Calculations on Ir substituting for Co (site 3 of 3) in trigonal PdCo in P3m1 (8.33% Ir) with r²SCAN yield a near-Fermi-level density of states (DOS, window half-width ≈ 0.4 eV) of 0.812 states/eV per atom, a spin polarisation of the electronic states near the Fermi level of -61.89 %, a total spin moment per cell of 26.88 μ_B and a largest atomic spin magnetic moment of 2.192 μ_B. Calculations on MgLa2Pd3As4 in P-4m2 with r²SCAN yield a near-Fermi-level density of states (DOS, window half-width ≈ 0.4 eV) of 0.326 states/eV per atom. With r²SCAN, we obtain for cubic Zn₃Zr₃N in Fd-3m a near-Fermi-level density of states (DOS, window half-width ≈ 0.4 eV) of 0.606 states/eV per atom. Calculations on S substituting for Se in hexagonal Y₂TeSe in P6₃/mmc (1 in 8) with HISS yield a near-Fermi-level density of states (DOS, window half-width ≈ 0.4 eV) of 0.276 states/eV per atom. Calculations on a neutral Zn vacancy in Pt9Pd2Zn in P4/mmm (48-atom cell) with HSE06 yield a near-Fermi-level density of states (DOS, window half-width ≈ 0.4 eV) of 0.893 states/eV per atom. Calculations on monoclinic Ag₅Pt in C2/m with PBEsol yield a near-Fermi-level density of states (DOS, window half-width ≈ 0.4 eV) of 0.326 states/eV per atom. With r²SCAN, we obtain for rhombohedral Cu₃Ag₃Co₂ in R-3m a near-Fermi-level density of states (DOS, window half-width ≈ 0.4 eV) of 0.454 states/eV per atom, a spin polarisation of the electronic states near the Fermi level of -40.97 % and a largest atomic spin magnetic moment of 2.020 μ_B. Calculations on YGe in C2/c with LDA yield a near-Fermi-level density of states (DOS, window half-width ≈ 0.4 eV) of 0.616 states/eV per atom.